According to rev-vdW-DF2//r2SCAN+rVV10, the reaction O-H* + O-SiH3* → (O)2SiH2* + H2 (later ligand exchange; following O-H* + SiH3(NiPr2) → O-SiH3* + HNiPr2; the grafted Si is bonded to one O of the surface) on OH/H-terminated Si(100)-(2×1) (one of each per dimer, all OH on the same side of the dimer row) (1.18 nm² cell) (remark: r2SCAN+rVV10 missed its lab check on barriers; may be largely strain) has an E_a of 1.54 eV and a reverse activation barrier E_a,r with respect to the adsorbed products of 2.19 eV.
At the rev-vdW-DF2//r2SCAN+rVV10 level, the reaction I* + H* → HI(g) (recombinative desorption) at neighbouring atoms of two dimers in one row (Ge-I and Ge-H) on otherwise H-passivated Ge(001)-2×1 surface (2.56 nm² cell) (remark: r2SCAN+rVV10 missed its lab check on barriers; no saddle was found) shows an E_a of 2.22 eV.
According to HSE06-D3(BJ)//r2SCAN+rVV10 with a ωB97M-V cluster correction, the reaction ZrCp(NMe2)3 → Zr(C5H5)(NMe2)2* + NMe2* (dissociative adsorption) on adsorbate-free α-quartz SiO₂(0001) slab capped by siloxane linkages (1.44 nm² cell) (remark: r2SCAN+rVV10 missed its lab check on barriers; may be largely strain; the saddle may be that of another motion) has an activation energy from the adsorbed state of 2.81 eV, a ΔE‡ relative to separated reactants of 2.01 eV and an overall energy barrier (largest rise from any state to a subsequent one) of 2.81 eV.
According to rev-vdW-DF2//r2SCAN+rVV10, the ligand transfer F* + SiCl3(CH3) → Cl* + SiFCl2(CH3), which hands Cl to a top Al atom (originally bonded to 2 O and 2 F) on fluorinated α-phase Al₂O₃(0001) with 10.2 F per square nanometre (1.37 nm² cell) (remark: r2SCAN+rVV10 missed its lab check on barriers; the barrier may be largely the molecule's release from another site; the starting site has a lower form) has an activation energy from the adsorbed state of 0.53 eV, an energy of the transition state relative to the isolated reactants of 0.15 eV and a reverse barrier height referenced to the adsorbed products of 0.48 eV.
According to RPBE//r2SCAN+rVV10, the reaction N2H4(g) + CH3* → N2H3* + CH4(g) (exchange with a surface group; the molecule's H atom bonds to the surface group's C atom, and the rest of the molecule stays on the surface) at a surface In atom on otherwise H-covered InN(0001) (H on three top atoms in four, a neighbouring In bears H, 1.30 nm² cell) (remark: not checked against measurements) has an activation energy from the adsorbed state of 1.37 eV, an apparent activation energy (TS relative to the separated reactants) of 0.55 eV and an E_b,rev referenced to the adsorbed products of 0.59 eV.
At the RPBE//r2SCAN+rVV10 level, the reaction TiCl2* → TiCl* + Cl* (further dissociation; following TiCl4 → TiCl3* + Cl* and then TiCl3* → TiCl2* + Cl*; the grafted Ti is bonded to four Co of the surface) on clean (0001) surface of Co (0.84 nm² cell) (remark: not checked against measurements) shows an E_a of 0.47 eV and a reverse activation energy of 0.07 eV.
According to HSE06-D3(BJ)//r2SCAN+rVV10, the etch step (*N)SiF3 + HF(g) + HF(g) → *NH + HF(g) + SiF4(g) (HF breaking the last Si-N back bond, with a second HF as the proton's relay; once the site has reacted with 2 HF; the site also has a dative bond to *NH2) on amorphous Si₃N₄ functionalized with NH₂ (4.3/nm²) and NH (4.3/nm²) (at the Si that starts bonded to F at 1.61, F at 1.61, F at 1.63, N at 1.73 and N at 2.15 Å, whose 1.73 Å bond breaks, 1.16 nm² cell) (remark: r2SCAN+rVV10 missed its lab check on barriers; a barrierless path may exist; a higher saddle may lie on the way; its edge-sharing tetrahedra may be unusually reactive; one patch of a glass that a learned potential made; one site of one small amorphous model; the relay never takes the proton; the saddle covers only part of the step; the surface is metastable, as it has a lower form) has an activation energy from the adsorbed state of 1.53 eV, an E(TS) − E(separated reactants) of 0.14 eV and a reverse barrier height (from an intermediate state) of 1.72 eV.
According to RPBE//r2SCAN+rVV10, the reaction H2 → H* + H* (dissociative adsorption) on bare monoclinic WO₃(001) (1.08 nm² cell) (remark: r2SCAN+rVV10 missed its lab check on barriers) has an activation energy from the adsorbed state of 1.32 eV, an apparent activation energy (TS relative to the separated reactants) of 1.41 eV, a reverse activation energy of -0.04 eV and an overall energy barrier (largest rise from any state to a later one) of 1.44 eV.
At the r2SCAN+rVV10 level, the reaction H* + H* → H2(g) (recombinative desorption) at two top atoms that face each other across a trough (Ga-H and P-H) on otherwise clean GaP(110) (1.25 nm² cell) (remark: this method missed its lab check on barriers) shows an E_a of 0.77 eV.
At the RPBE//r2SCAN+rVV10 level, the reaction N-H* + TiI4 → N-TiI3* + HI (first ligand exchange) on TiN(111), with a full layer of NH in the places of the next N (0.93 nm² cell) (remark: r2SCAN+rVV10 missed its lab check on barriers; a higher saddle may lie on the way; crowded by its periodic images; no saddle was found) shows a barrier height with respect to the start of the path of 0.40 eV.
According to rev-vdW-DF2//r2SCAN+rVV10, the reaction H2O(g) → OH* + H* (dissociative adsorption; OH goes to the In atom and H to the As atom) at two bonded surface atoms (bare In and bare As) on clean (110)-oriented InAs surface (1.57 nm² cell) (remark: r2SCAN+rVV10 missed its lab check on barriers) has an activation energy from the adsorbed state of 1.48 eV, an apparent activation energy (TS relative to the separated reactants) of 0.76 eV and a reverse activation energy of 0.46 eV.
According to rev-vdW-DF2//r2SCAN+rVV10, the reaction SiH2Cl* → SiH2* + Cl* (decomposition of an adsorbed fragment; the group's Cl moves to a surface Si atom that is three or more bonds from its site, and its Si atom bonds to a surface Si atom that is two bonds from its site) at the two atoms of one dimer (Si-SiH2Cl and Si-Cl) on otherwise clean Si(001)-2×1 with one Ge atom in the nearest like top site not bonded to the site (2.36 nm² cell) (remark: r2SCAN+rVV10 missed its lab check on barriers; a state with two lone dangling bonds may have a lower, spin-polarized form; the reference surface relaxed to a lower form) has an E_a of 0.49 eV and a reverse activation energy of 0.78 eV.
At the RPBE//r2SCAN+rVV10 level, the ligand transfer F* + AlH(CH3)2 → H* + AlF(CH3)2, which hands H to a top Li atom (originally bonded to 5 F) on LiF(100) (1.18 nm² cell) (remark: r2SCAN+rVV10 missed its lab check on barriers; no saddle was found; the ligand ends on another atom) shows an activation energy from the adsorbed state of 1.04 eV.
At the RPBE//r2SCAN+rVV10 level, the reaction H(g) + CH3* → CH4(g) (abstraction by a radical) at a surface Si atom at a step's edge on 4H-SiC(0001̄) with bilayer-height steps and H termination away from the reaction site (a neighbouring Si bears H, 2.62 nm² cell) (remark: r2SCAN+rVV10 missed its lab check on barriers) shows an activation energy from the adsorbed state of 0.61 eV, an apparent activation energy (TS relative to the separated reactants) of 0.69 eV, an E_b,rev referenced to the adsorbed products of 2.20 eV and a max(E_j − E_i) over all states i and later states j of the reaction path, including the desorbed state of 0.69 eV.
At the rev-vdW-DF2//r2SCAN+rVV10 level, the reaction WF6 → WF5* + F* (dissociative adsorption) on bare MgO film surface, (100) orientation (1.41 nm² cell) (remark: r2SCAN+rVV10 missed its lab check on barriers) shows an activation energy from the adsorbed state of 1.19 eV, an apparent activation energy (TS relative to the separated reactants) of -0.58 eV and a reverse activation energy of 2.15 eV.
According to HSE06-D3(BJ)//r2SCAN+rVV10, the ligand transfer F* + Ga(CH3)3 → CH3* + GaF(CH3)2, which hands CH3 to a top Al atom (originally bonded to 4 F and 2 O) on non-crystalline AlOF (1.39 nm² cell) (remark: r2SCAN+rVV10 missed its lab check on barriers; a higher saddle may lie on the way; a lower path may exist; one site of one small amorphous model; the barrier may be largely the molecule's release from another site; the starting site has a lower form) has an activation energy from the adsorbed state of 0.86 eV, an energy of the transition state relative to the isolated reactants of -0.08 eV and a reverse barrier height referenced to the adsorbed products of 0.15 eV.
At the r2SCAN on r2SCAN+rVV10 geometries level, the reaction Al-O + H2O → Al-OH + H-O of one molecule with one Al-O bond in non-crystalline LaAlO₃ (at one 1.71 Å bond picked for a low transition state, with the attacked Al bonded to 4 O, and the leaving O to 1 Al and 2 La at angles of 128° and 130° to the bond) (remark: barely checked against measurements; a learned potential made the glass; other bonds change too; probably about 0.2 eV too low, to judge by coupled cluster on molecules; the search is unsure in glasses with a metal; includes the molecule's move from another atom, where it may react more easily; the attacked bond doesn't fully break) shows a barrier height from the molecule's lowest-energy configuration adjacent to the bond of 0.29 eV.
At the r2SCAN+rVV10 level, the reaction OH* + H2O2 → OOH* + H2O (surface group's replacement) on hexagonal La₂O₃(0001) hydroxylated to 10.0 OH/nm² (1.20 nm² cell) (remark: not checked against measurements; a higher saddle may lie on the way; the barrier may be largely the molecule's release from another site; the product isn't quite the equation's) shows an activation energy from the adsorbed state of 0.45 eV, an apparent activation energy (TS relative to the separated reactants) of -0.86 eV, an E_b,rev referenced to the adsorbed products of 0.00 eV and a max(E_j − E_i) over all states i and later states j of the reaction path, including the desorbed state of 0.92 eV.
At the HSE06-D3(BJ)//r2SCAN+rVV10 level, the etch step (*N)(*O)2Si(NH2) + HF(g) + H2O(g) → (*N)(*O)SiF(NH2) + *OH + H2O(g) (HF breaking the Si-O back bond, with H2O as the proton's relay) on NH₂/OH/NH-terminated a-Si₂N₂O (1.7, 3.4 and 3.4 groups/nm², respectively) (at the Si that starts bonded to O at 1.63, O at 1.64, N at 1.71 and N at 1.72 Å, whose 1.63 Å bond breaks, 1.18 nm² cell) (remark: r2SCAN+rVV10 missed its lab check on barriers; a higher saddle may lie on the way; a lower path may exist; its edge-sharing tetrahedra may be unusually reactive; one patch of a glass that a learned potential made; one site of one small amorphous model; the surface is metastable, as it has a lower form) shows an activation energy from the adsorbed state of 1.26 eV, an E(TS) − E(separated reactants) of -0.35 eV and a reverse activation barrier with respect to the adsorbed final state of 0.75 eV.
According to rev-vdW-DF2//r2SCAN+rVV10, the ligand transfer F* + SiI4 → I* + SiFI3, which hands I to a top Zn atom (originally bonded to 4 F and 1 O) on fluorinated ZnO(101̄0) in the wurtzite structure, 11.9×10¹⁴ F/cm² (1.34 nm² cell) (remark: r2SCAN+rVV10 missed its lab check on barriers; the surface is metastable, as it has a lower form) has an activation energy from the adsorbed state of 0.31 eV, an energy of the transition state relative to the isolated reactants of -0.20 eV, a reverse barrier height referenced to the adsorbed products of 1.51 eV and a largest cumulative energy rise from any state to a later one on the reaction and desorption pathway of 0.42 eV.
According to rev-vdW-DF2//r2SCAN+rVV10, the reaction O-H* + SnEt4 → O-SnEt3* + C2H6 (first ligand exchange) on hydroxylated rutile SnO2(110), with 4.7 terminal OH and 4.7 bridging OH per nm² (1.29 nm² cell) (remark: r2SCAN+rVV10 missed its lab check on barriers; other bonds change too; sensitive to the slab's thickness) has an activation energy from the adsorbed state of 1.03 eV, an apparent activation energy (TS relative to the separated reactants) of 0.46 eV, an E_b,rev referenced to the adsorbed products of 1.80 eV and a max(E_j − E_i) over all states i and later states j of the reaction path, including the desorbed state of 1.03 eV.
At the ωB97M-V//r2SCAN+rVV10 level, the reaction O-H* + Ga(tBu)3 → O-Ga(tBu)2* + isobutane (first ligand exchange) on hydroxyl-terminated β-Ga₂O₃(010), 5.8 terminal OH and 5.8 bridging OH per nm² (1.37 nm² cell) (remark: r2SCAN+rVV10 missed its lab check on barriers; a lower path may exist) shows an activation energy from the adsorbed state of 1.15 eV, an apparent activation energy (TS relative to the separated reactants) of -0.11 eV, an E_b,rev referenced to the adsorbed products of 2.44 eV and a max(E_j − E_i) over all states i and later states j of the reaction path, including the desorbed state of 1.15 eV.
At the ωB97M-V//r2SCAN+rVV10 level, the reaction GaCl(g) + H* → GaHCl* (insertion in a surface bond) at a surface N atom on H-covered GaN(000-1) (H on three top atoms in four, 1.05 nm² cell) (remark: not checked against measurements) shows an activation energy from the adsorbed state of 2.12 eV, an apparent activation energy (TS relative to the separated reactants) of 0.62 eV and a reverse activation energy of 1.44 eV.